Q: What does ωB97M-V/SMD//B3LYP-D4 with no outer waters give for aqueous [Zn(C4H5NO4)(H2O)3] (octahedral, singlet, ligand bound by 1 amine N and 2 carboxyl O; ligand, in any protonation state: L-aspartate)?
A: The lowest Wiberg bond order from Zn to the ligand's carboxyl O is 0.11, the highest Wiberg bond order from Zn to the ligand's carboxyl O is 0.12, the Wiberg bond order from Zn to the ligand's amine N is 0.15 and the Wiberg bond order from Zn to water is 0.10.